tantalum ruthenium silicide (TaRuSi) in Pnma by optB86b-vdW => calculated density 11.71 g/cc, energy relative to competing phases -76 meV/atom, D(E$_F$) 0.70 per eV per atom
Zn$_3$Sn$_2$P$_4$Te in Cmc2$_1$ by r2SCAN+rVV10 => formation energy from the elements -0.3 eV/atom
CsHf$_6$O$_2$(CN$_2$)$_3$F$_{15}$ in P3m1 by DFT (r2SCAN) => calculated density 5.15 g/cc, energy relative to competing phases 31 meV/atom, atomisation energy per atom 6.21 eV/atom
scandium copper nitride (Sc$_2$CuN) in R$\bar{3}$m by DFT (r2SCAN) => net magnetic moment μ 0.0 μB per atom
BeInAsTe in P3m1, temperature: 300 by Boltzmann equation in PET-MAD, on a structure that the potential relaxed and DFT didn't => mean phonon thermal conductivity κ$_{ph}$ at room temperature from the Peierls-Boltzmann equation with a learned interatomic potential 17.48 W/mK, MLIP-BTE lattice thermal conductivity κ$_L$ in the best-conducting direction at room temperature 19.33 W/mK, lowest principal lattice thermal conductivity (LTC) at room temperature from a phonon BTE calculation with a machine learning potential (MLP) 13.78 W/mK, max-to-min anisotropy ratio of the phonon thermal conductivity at room temperature from BTE calculations with a machine-learned force field 1.40, κ$_L$,avg (300 K, isotopically pure, BTE, MLIP) 18.06 W/mK, mode-averaged relative phonon linewidth ⟨Γ/ω⟩ (MLFF + BTE, 300 K) 0.80 %
Mo2Si2O7 in C2/m by r2SCANh => calculated minimum vertical gap between the valence and conduction bands 3.33 eV, calculated density 4.68 g/cc, energy relative to competing phases 99 meV/atom
scandium niobium nitride (ScNbN$_2$) in I4$_1$/amd by DFT (r2SCAN) => net magnetic moment μ 0.0 μB per atom
YAlSe$_2$S in Pnma by r2SCAN+rVV10 => calculated density 4.83 g/cc, energy relative to competing phases 35 meV/atom, atomisation energy per atom 4.96 eV/atom
strontium mercury hydride (Sr$_3$Hg$_2$H$_4$) in I4/mmm by DFT (r2SCAN) => volume 20 Å³ per atom
corrosive sublimate in P6$_3$/mmc by HSE06+D3 => calculated electronic band gap 4.1 eV; vs experiment: HgCl2 (Pnma): band gap = 4.4 eV
potassium sodium lithium phosphide (KNaLiP$_9$) in P1, temperature: 300 by Boltzmann equation in PET-MAD, on a structure that the potential relaxed and DFT didn't => off-diagonal share of the lattice thermal conductivity at room temperature in an MLIP-based BTE calculation 61.15 %, Γ$_{4ph}$/Γ$_{total}$ of heat-carrying modes (300 K, BTE, ML potential) 18.0 %, cutoff MFP giving half of the total lattice thermal conductivity at room temperature by the BTE with a machine-learned force field 4.0 nm, κ$_L$ along a at room temperature (MLIP, BTE) 0.31 W/mK, phononic thermal conductivity κ$_{ph}$ parallel to the crystallographic b axis at room temperature from the BTE with a machine learning potential (MLP) 0.27 W/mK, phonon thermal conductivity along the c axis at room temperature from the BTE with an ML potential 0.31 W/mK
(010)-oriented scandium digermanide surface in Cmcm by DFT (r2SCAN) => E$_{surf}$ 1.1 J m⁻²
MgBeSiO$_4$ in Cmcm by DFT (r2SCAN) (remark: without LO-TO splitting) => highest-frequency Γ mode without LO–TO splitting 965 cm-1
intermetallic Mn$_{17}$Fe$_{12}$ in I$\bar{4}$3m, double counting: fixed, bands: r2scan, kelvin: 600 by r2SCAN+DMFT at 600 K with a fixed double counting, paramagnetic, with an assumed rate for phonons => ρ(T = 600 K) calculated within DMFT 125 micro-ohm cm, S (DMFT, 600 K) -5 μV K⁻¹
yttrium scandium oxide (YSc$_4$O) in Cmcm by r2SCAN+rVV10 => net magnetic moment μ 0.0 μB per atom
silver tantalum iodide (AgTaI$_6$) in R$\bar{3}$ by r2SCAN+rVV10 => net magnetic moment μ 0.0 μB per atom
LuScIr2 in Fm-3m by phonons alone in r2SCAN, at 300 K => r2SCAN electron mean free path at room temperature 72.6 nm
intermetallic Zn$_2$GaAl in P4/mmm by DFT (r2SCAN) => root mean square Fermi velocity 16.56 10⁵ m/s, intraband plasma frequency for a-axis polarisation 11.88 eV, b-axis plasma energy ħω_p 11.88 eV, c-axis plasma energy ħω_p 11.27 eV
CuAgP4 in P21/c by DFT (r2SCAN) => net magnetic moment μ 0.0 μB per atom
D022 TiAl3 in I4/mmm, (101) surface by DFT (r2SCAN) => E$_{vac}$ − E$_F$ 4.4 eV
zirconium(IV) selenide in R$\bar{3}$m by rev-vdW-DF2 => volume 26 Å³ per atom
ScZr3MoTc7 in P3m1, spin-orbit: if heavy by anisotropic Eliashberg theory in r2SCAN => anisotropic Eliashberg T$_c$ (r2SCAN, with any spin-orbit correction) 16.9 K
potassium gallium tin germanide (K$_3$Ga$_3$Sn$_{12}$Ge$_8$) in Pm$\bar{3}$n, (100) face by DFT (r2SCAN) (remark: may be polar) => E$_{surf}$ 0.7 J m⁻²
(111)-oriented intermetallic FeCoPt$_2$ surface in P4/mmm by DFT (r2SCAN) => E$_{vac}$ − E$_F$ 5.0 eV